amorphous InGaZnO₄ with a low mass density of 5.24 g cm⁻³, Ga atom (bonded to 4 O; 3.06 Å from the defect) at interstitial H (charge -1; as H on metal; nearest metals In at 1.9 Å, In at 2.1 Å, Ga at 3.1 Å, Ga at 3.1 Å and Zn at 3.4 Å); r²SCAN (remark: such values missed their lab check; a learned potential made the glass; usually not the lowest form at this charge); ⁷¹Ga QCC (C_Q): 8.9 MHz; electric field gradient asymmetry parameter: 0.65
amorphous In-Ga-Zn oxide (In:Ga:Zn = 1:3:2), Ga atom (bonded to 4 O at 1.82 to 1.93 Å), defect-free, quenched sample 4; r2SCAN with semicore states (remark: such values missed their lab check; a learned potential made the glass); ⁷¹Ga QCC (C_Q): 21.7 MHz
amorphous In-Ga-Zn oxide (In:Ga:Zn = 2:1:1), Ga atom (bonded to 5 O; 3.90 Å from the defect) at an O vacancy (charge 0; the missing O was bonded to 4 In; nearest metals In at 1.7 Å, In at 1.9 Å, In at 2.4 Å, In at 2.7 Å and In at 3.6 Å); r²SCAN (remark: such values missed their lab check; a learned potential made the glass); ⁷¹Ga QCC (C_Q): 9.3 MHz; electric field gradient asymmetry parameter: 0.35
a-Ga₂O₃, Ga atom (bonded to 6 O at 1.88 to 2.27 Å), defect-free, quenched sample 1; HSE06 on r2SCAN geometries (remark: such values missed their lab check; a learned potential made the glass); ⁷¹Ga QCC (C_Q): 24.6 MHz
amorphous In-Ga oxide (In:Ga = 1:5), Ga atom (bonded to 4 O; 3.86 Å from the defect) at an O vacancy holding two H (charge +2; as one H on metal and a hydroxyl; the missing O was bonded to 1 In and 3 Ga; nearest metals Ga at 1.9 Å, Ga at 2.2 Å, Ga at 2.3 Å, In at 2.5 Å and Ga at 3.6 Å); LAK on r2SCAN geometries (remark: such values missed their lab check; a learned potential made the glass); ⁷¹Ga QCC (C_Q): 28.6 MHz
amorphous GaZnO_x (Ga/Zn = 5/1), Ga atom (neighbours O at 1.84, 1.86, 1.99, 2.01 and 2.11 Å; nearest metal Ga at 2.83 Å; 3.4 Å from the defect) at interstitial H (charge +1; as a hydroxyl; nearest metals Ga at 2.4 Å, Ga at 2.6 Å, Ga at 2.6 Å, Ga at 2.8 Å and Ga at 3.4 Å); LAK on r2SCAN geometries (remark: such values missed their lab check; a learned potential made the glass; includes a lasting rearrangement of the glass); ⁷¹Ga QCC (C_Q): -17.3 MHz; electric field gradient asymmetry parameter: 0.83
amorphous GaZnO_x (Ga/Zn = 1/2), Ga atom (bonded to 4 O; 3.09 Å from the defect) at interstitial H (charge +1; as a hydroxyl; nearest metals Zn at 2.5 Å, Zn at 2.7 Å, Zn at 2.8 Å, Ga at 2.8 Å and Ga at 3.1 Å); LAK on r2SCAN geometries (remark: such values missed their lab check; a learned potential made the glass; includes a lasting rearrangement of the glass); ⁷¹Ga QCC (C_Q): -16.4 MHz
amorphous In-Ga oxide (In:Ga = 1:2), Ga atom (bonded to 4 O; 3.41 Å from the defect) at an O vacancy (charge 0; the missing O was bonded to 2 In and 1 Ga; nearest metals Ga at 1.6 Å, In at 1.9 Å, In at 2.4 Å, Ga at 3.0 Å and Ga at 3.4 Å); r²SCAN (remark: such values missed their lab check; a learned potential made the glass); ⁷¹Ga QCC (C_Q): 16.3 MHz; electric field gradient asymmetry parameter: 0.41
a-InGaZnO (In:Ga:Zn = 2:2:1), Ga atom (bonded to 4 O at 1.82 to 1.87 Å), defect-free, quenched sample 2; HSE06 on r2SCAN geometries (remark: such values missed their lab check; a learned potential made the glass); ⁷¹Ga QCC (C_Q): -15.5 MHz
amorphous InGaO_x (In/Ga = 1/1), Ga atom (bonded to 5 O; 2.76 Å from the defect) at interstitial H (charge -1; as H on metal; nearest metals Ga at 1.6 Å, Ga at 2.0 Å, Ga at 2.8 Å, In at 3.2 Å and In at 3.2 Å); LAK on r2SCAN geometries (remark: such values missed their lab check; a learned potential made the glass; usually not the lowest form at this charge); ⁷¹Ga QCC (C_Q): -13.2 MHz
a-InGaZnO (In:Ga:Zn = 10:1:1), Ga atom (bonded to 5 O; 3.99 Å from the defect) at an O vacancy holding one H (charge -1; as H on metal; the missing O was bonded to 3 In and 1 Zn; nearest metals In at 1.7 Å, In at 2.0 Å, In at 2.3 Å, In at 3.5 Å and In at 3.9 Å); r²SCAN (remark: such values missed their lab check; a learned potential made the glass; it may ionize in a larger cell; metals trap two of the electrons, and in HSE06 such forms are almost never as stable as charge +1); ⁷¹Ga QCC (C_Q): 16.4 MHz; electric field gradient asymmetry parameter: 0.13
amorphous InGaO_x (In/Ga = 3/1), Ga atom (bonded to 5 O; 3.51 Å from the defect) at interstitial H (charge -1; as a hydroxyl; nearest metals In at 2.6 Å, Ga at 2.6 Å, In at 2.8 Å, In at 2.8 Å and In at 3.1 Å); HSE06 on r2SCAN geometries (remark: such values missed their lab check; a learned potential made the glass; it may ionize in a larger cell; metals trap two of the electrons, and in HSE06 such forms are almost never as stable as charge +1; includes a lasting rearrangement of the glass); ⁷¹Ga QCC (C_Q): 8.0 MHz
a-InGaZnO (In:Ga:Zn = 4:1:1), Ga atom (bonded to 5 O; 3.16 Å from the defect) at interstitial H (charge -1; as H on metal; nearest metals Zn at 1.6 Å, In at 1.8 Å, In at 3.0 Å, Ga at 3.2 Å and In at 3.2 Å); HSE06 on r2SCAN geometries (remark: such values missed their lab check; a learned potential made the glass; usually not the lowest form at this charge); ⁷¹Ga QCC (C_Q): -18.9 MHz
amorphous In-Ga-Zn oxide (In:Ga:Zn = 1:3:6), Ga atom (with a share of the trapped electrons; neighbours O at 1.79, 1.85, 1.87 and 1.93 Å; nearest metal In at 3.05 Å; 2.28 Å from the defect) at an O vacancy (charge 0; the missing O was bonded to 2 In, 1 Ga and 1 Zn; nearest metals Zn at 1.8 Å, In at 1.8 Å, Ga at 2.3 Å, In at 2.6 Å and Zn at 3.3 Å); LAK on r2SCAN geometries (remark: such values missed their lab check; a learned potential made the glass; it may ionize in a larger cell); ⁷¹Ga QCC (C_Q): 31.8 MHz; electric field gradient asymmetry parameter: 0.44
amorphous GaZnO_x (Ga/Zn = 2/1), Ga atom (bonded to 4 O at 1.83 to 1.90 Å) (the highest in coupling of 3 such), defect-free, quenched sample 1; r2SCAN with semicore states (remark: such values missed their lab check; a learned potential made the glass); ⁷¹Ga QCC (C_Q): 10.2 MHz
amorphous In-Ga oxide (In:Ga = 2:1), Ga atom (bonded to 5 O; 3.84 Å from the defect) at an O vacancy (charge 0; the missing O was bonded to 4 In; nearest metals In at 1.9 Å, In at 2.1 Å, In at 2.2 Å, In at 2.6 Å and In at 3.6 Å); LAK on r2SCAN geometries (remark: such values missed their lab check; a learned potential made the glass; it may ionize in a larger cell; the sign means little, as η is near 1); ⁷¹Ga QCC (C_Q): -7.7 MHz
a-InGaZnO (In:Ga:Zn = 1:4:1), Ga atom (bonded to 5 O; 3.18 Å from the defect) at interstitial H (charge -1; as H on metal; nearest metals In at 1.9 Å, In at 2.0 Å, Zn at 2.8 Å, In at 2.9 Å and Ga at 3.2 Å); r²SCAN (remark: such values missed their lab check; a learned potential made the glass; usually not the lowest form at this charge); ⁷¹Ga QCC (C_Q): 21.1 MHz; electric field gradient asymmetry parameter: 0.60
a-InGaZnO (In:Ga:Zn = 1:2:1), Ga atom (bonded to 4 O at 1.81 to 1.89 Å) (the 3rd highest in coupling of 3 such), defect-free, quenched sample 4; r²SCAN (remark: such values missed their lab check; a learned potential made the glass); ⁷¹Ga QCC (C_Q): -14.2 MHz; electric field gradient asymmetry parameter: 0.66
amorphous In-Ga-Zn oxide (In:Ga:Zn = 4:2:3), Ga atom (bonded to 4 O; 2.87 Å from the defect) at an O vacancy (charge 0; the missing O was bonded to 1 In and 2 Ga; nearest metals Ga at 1.5 Å, In at 1.7 Å, Ga at 2.9 Å, In at 3.0 Å and Zn at 3.2 Å); HSE06 on r2SCAN geometries (remark: such values missed their lab check; a learned potential made the glass); ⁷¹Ga QCC (C_Q): 36.4 MHz
amorphous In-Ga-Zn oxide (In:Ga:Zn = 1:1:4), Ga atom (bonded to 4 O at 1.82 to 1.88 Å), defect-free, quenched sample 1; r²SCAN (remark: such values missed their lab check; a learned potential made the glass); ⁷¹Ga QCC (C_Q): 15.8 MHz; electric field gradient asymmetry parameter: 0.77